r²SCAN+rVV10 run on rubidium silver calcium chloride (Rb3Ag2CaCl9) (space group P-3m1) finished: unscreened plasma energy of free electrons = 0.94 eV, least unscreened plasma energy over polarisations = 0.61 eV, lowest plasmon = 1.73 eV, width of clear window above plasmon = 0.38 eV, sunlight absorbed by an opaque piece = 73 %, daylight through a 10 nm film = 88 %
r2SCAN meta-GGA run on intermetallic MgHfNiRh (space group F-43m) finished: unscreened plasma energy of free electrons = 5.45 eV, lowest plasmon = 14.51 eV, sunlight absorbed by an opaque piece = 41 %, daylight through a 10 nm film = 39 %, mean interband ε2 from 800 to 2500 nm = 25
r2SCAN meta-GGA run on calcium niobium oxide (CaNb4O6) (space group P4/mmm) finished: unscreened plasma energy of free electrons = 3.44 eV, least unscreened plasma energy over polarisations = 3.23 eV, lowest plasmon = 13.03 eV, sunlight absorbed by an opaque piece = 59 %, daylight through a 10 nm film = 35 %, width of hyperbolic range = 0.00 eV
r²SCAN+rVV10 run on intermetallic Ni2CuBi4 (space group Cmcm) finished: unscreened plasma energy of free electrons = 3.67 eV, least unscreened plasma energy over polarisations = 2.87 eV, lowest plasmon = 15.02 eV, sunlight absorbed by an opaque piece = 44 %, daylight through a 10 nm film = 23 %, width of hyperbolic range = 0.00 eV
r2SCAN meta-GGA run on TiW4Cr (space group C2/m) finished: unscreened plasma energy of free electrons = 5.28 eV, least unscreened plasma energy over polarisations = 5.09 eV, lowest plasmon = 16.06 eV, sunlight absorbed by an opaque piece = 37 %, daylight through a 10 nm film = 16 %, width of hyperbolic range = 0.00 eV
r2SCAN meta-GGA run on strontium nickel silver arsenide (Sr2NiAgAs2) (space group P-6m2) finished: unscreened plasma energy of free electrons = 3.16 eV, least unscreened plasma energy over polarisations = 0.42 eV, lowest plasmon = 12.93 eV, sunlight absorbed by an opaque piece = 61 %, daylight through a 10 nm film = 46 %, width of hyperbolic range = 0.49 eV
r2SCAN meta-GGA run on BaCoAl4Si2 (space group P4/mmm) finished: unscreened plasma energy of free electrons = 3.38 eV, least unscreened plasma energy over polarisations = 3.23 eV, lowest plasmon = 14.16 eV, sunlight absorbed by an opaque piece = 46 %, daylight through a 10 nm film = 21 %, width of hyperbolic range = 0.00 eV
r2SCAN meta-GGA run on intermetallic Mg2Ni3Al (space group P63/mmc) finished: unscreened plasma energy of free electrons = 4.73 eV, least unscreened plasma energy over polarisations = 3.73 eV, lowest plasmon = 14.48 eV, plasmonic quality −ε1/ε2 at 633 nm = 0.54, sunlight absorbed by an opaque piece = 36 %, daylight through a 10 nm film = 31 %
r²SCAN+rVV10 run on Ba3GaO (space group Pm-3m) finished: unscreened plasma energy of free electrons = 2.91 eV, lowest plasmon = 6.24 eV, sunlight absorbed by an opaque piece = 57 %, daylight through a 10 nm film = 46 %, mean interband ε2 from 800 to 2500 nm = 11
r2SCAN meta-GGA run on magnesium palladium telluride (MgPd8Te2) (space group C2/m) finished: unscreened plasma energy of free electrons = 3.62 eV, least unscreened plasma energy over polarisations = 2.80 eV, plasmonic quality −ε1/ε2 at 633 nm = 0.20, sunlight absorbed by an opaque piece = 38 %, daylight through a 10 nm film = 23 %, width of hyperbolic range = 0.00 eV
r2SCAN meta-GGA run on intermetallic CaMgSn6 (space group P4/mmm) finished: unscreened plasma energy of free electrons = 5.91 eV, least unscreened plasma energy over polarisations = 5.84 eV, lowest plasmon = 13.13 eV, plasmonic quality −ε1/ε2 at 633 nm = 1.9, sunlight absorbed by an opaque piece = 16 %, daylight through a 10 nm film = 18 %
r2SCAN meta-GGA run on strontium zinc aluminum germanide (SrZn2AlGe) (space group I4mm) finished: unscreened plasma energy of free electrons = 4.62 eV, least unscreened plasma energy over polarisations = 3.16 eV, lowest plasmon = 12.93 eV, sunlight absorbed by an opaque piece = 45 %, daylight through a 10 nm film = 22 %, width of hyperbolic range = 0.07 eV
r2SCAN meta-GGA run on calcium platinum aluminum germanide (Ca2Pt3Al4Ge) (space group P-4m2) finished: unscreened plasma energy of free electrons = 5.18 eV, least unscreened plasma energy over polarisations = 3.02 eV, lowest plasmon = 14.45 eV, plasmonic quality −ε1/ε2 at 633 nm = 0.52, sunlight absorbed by an opaque piece = 31 %, daylight through a 10 nm film = 25 %
r2SCAN meta-GGA run on neptunium disilicide (NpSi2) (space group I41/amd) finished: unscreened plasma energy of free electrons = 2.92 eV, lowest plasmon = 16.26 eV, plasmonic quality −ε1/ε2 at 633 nm = 0.11, sunlight absorbed by an opaque piece = 41 %, daylight through a 10 nm film = 24 %, mean interband ε2 from 800 to 2500 nm = 46
r2SCAN meta-GGA run on VNi2Pt2 (space group C2/m) finished: unscreened plasma energy of free electrons = 3.71 eV, least unscreened plasma energy over polarisations = 3.30 eV, lowest plasmon = 23.68 eV, plasmonic quality −ε1/ε2 at 633 nm = 0.23, sunlight absorbed by an opaque piece = 32 %, daylight through a 10 nm film = 10 %
r2SCAN meta-GGA run on scandium palladium germanide (Sc3Pd2Ge4) (space group C2/m) finished: unscreened plasma energy of free electrons = 3.15 eV, least unscreened plasma energy over polarisations = 2.00 eV, lowest plasmon = 16.18 eV, sunlight absorbed by an opaque piece = 47 %, daylight through a 10 nm film = 21 %, width of hyperbolic range = 0.00 eV